HfAl2Ge (I4/mmm, tetragonal) by r2SCAN meta-GGA → real part of the dielectric constant at a wavelength of 633 nm 14, absorptive part ε_2 of the complex permittivity for 633 nm light 32
MnTaO4 (P-1, triclinic) by r2SCAN+U → maximum sphere-projected spin moment 3.33 μB
K2LiRhBr6 (P-3m1, trigonal) by HSE06 hybrid DFT → calculated electronic band gap 2.84 eV
Li2PdRh2O6 (C2/m, monoclinic) by r2SCAN + spin-orbit coupling → hole-band spin splitting 0.00 meV, valence-band spin-splitting coefficient α 0.00 eV Å, spin splitting of the conduction band 0.00 meV, conduction band spin splitting parameter α_c 0.00 eV Å
Cd2GeCl6 (P-31m, trigonal) by r2SCAN+rVV10 → Cd-site V_zz 1.75 ×10²¹ V/m², EFG asymmetry (Cd) 0.00, Ge-site V_zz 1.48 ×10²¹ V/m², EFG asymmetry (Ge) 0.00, unsigned quadrupole coupling constant (QCC) of Ge 7.03 MHz, max. NQR freq. (Ge) 1.17 MHz
Ba2SrB18 (P4/mmm, tetragonal) by r2SCAN meta-GGA → barium 5p occupation number per atom 5.9, centroid of the occupied Ba 5p PDOS (E_F = 0) -12.33 eV, boron 2p occupation number per atom 2.5, centroid of the occupied B 2p PDOS (E_F = 0) -4.13 eV
Ba2HfP2N6 (R-3m, rhombohedral) by r2SCAN meta-GGA → unsigned quadrupole coupling constant (QCC) of N 2.00 MHz, max. NQR freq. (N) 1.62 MHz
Ti2MnCu (P4/mmm) by r2SCAN meta-GGA → reflectivity at 450 nm 57 %, reflectivity at 550 nm 51 %, reflectivity at 633 nm 51 %, reflectivity at 650 nm 52 %
NaMnAs (P4/nmm, tetragonal) by r2SCAN meta-GGA → Na-site V_zz -0.29 ×10²¹ V/m², EFG asymmetry (Na) 0.00, unsigned quadrupole coupling constant (QCC) of Na 0.723 MHz, max. NQR freq. (Na) 0.361 MHz, Mn-site V_zz 1.82 ×10²¹ V/m², EFG asymmetry (Mn) 0.00
TaRhAuZn (P4mm, tetragonal) by r2SCAN meta-GGA → density of states at the Fermi level with spin-orbit coupling 0.41 per eV per atom
Sr3Ni2O5 (Immm, orthorhombic) by r2SCAN+U → electron DOS effective mass 2.1 mₑ, electron effective density of states (Nc) at 300 K 7.6e+19 per cm³, energy offset of the second conduction band from the first 0.39 eV, valence-band hole effective mass 2.6 mₑ, density-of-states mass m_d* for holes 5.3 mₑ, effective density of states at the valence band edge at 300 K 3.1e+20 per cm³
Ba2AgGa4Al3 (P-4m2, tetragonal) by r2SCAN meta-GGA → average Bader charge of Ba 1.19 e, average Bader charge of Ag -0.51 e, average Bader charge of Ga -0.99 e, average Bader charge of Al 0.70 e
Mg3IrAg (Cmcm) by r2SCAN meta-GGA → bare conduction-electron plasma energy E_p 5.34 eV, lowest of the three principal unscreened plasma energies 4.49 eV, lowest volume plasmon energy E_p 12.03 eV, plasmonic quality factor −ε_1/ε_2 at 633 nm 0.74, fraction of incident sunlight absorbed by an opaque specimen 32 %, T_lum (film thickness 10 nm) 35 %
BiO2 (I4/m) by r2SCAN meta-GGA → imaginary dielectric function ε_2 (interband only) at 0.5 eV 20, imaginary dielectric function ε_2 (interband only) at 0.75 eV 3.7, imaginary dielectric function ε_2 (interband only) at 1 eV 0.99, imaginary dielectric function ε_2 (interband only) at 1.25 eV 0.48, imaginary dielectric function ε_2 (interband only) at 1.5 eV 0.15, imaginary dielectric function ε_2 (interband only) at 2 eV 0.59
Cs2PrErSe4 (P2/m, monoclinic) by HSE06 hybrid DFT (remark: 4f levels left out) → calculated direct gap E_g^dir 2.53 eV
YRhGe (P-62m, hexagonal) by r2SCAN meta-GGA → partial DOS of Y 4d states at E_F per eV and Y atom 0.26, partial DOS of Rh 4d states at E_F per eV and Rh atom 0.36, partial DOS of Ge 4s states at E_F per eV and Ge atom 0.016, partial DOS of Ge 4p states at E_F per eV and Ge atom 0.23
ZnCr3(SO4)6 (R3, rhombohedral) by r2SCAN+U → volume per atom 12.5 Å3/atom
Ti6N (P-31m, trigonal) by r2SCAN meta-GGA → Ti-site V_zz -4.48 ×10²¹ V/m², EFG asymmetry (Ti) 0.27, unsigned quadrupole coupling constant (QCC) of Ti 26.8 MHz, max. NQR freq. (Ti) 5.69 MHz, N-site V_zz -0.36 ×10²¹ V/m², EFG asymmetry (N) 0.00
Sr7H12At2 (P-6) by HSE06 hybrid DFT → calculated electronic band gap 4.06 eV
Ba2LaInTe4 (P2/m) by r2SCAN+rVV10 → unsigned quadrupole coupling constant (QCC) of In 13.4 MHz, max. NQR freq. (In) 2.22 MHz
Sc3Rh2In3 (P-62m, hexagonal) by r2SCAN meta-GGA → DOS(E_F) 0.56 per eV per atom
Ba3As2S7 (C2/c, monoclinic) by r2SCAN+rVV10 → effective mass of electrons 2.30 mₑ
CsTlTcCl6 (P-31c) by r2SCAN+rVV10 → volume per atom 33.2 Å3/atom
Ca3Pt4Ga7 (C2/m, monoclinic) by r2SCAN meta-GGA → density of states at the Fermi level with spin-orbit coupling 0.34 per eV per atom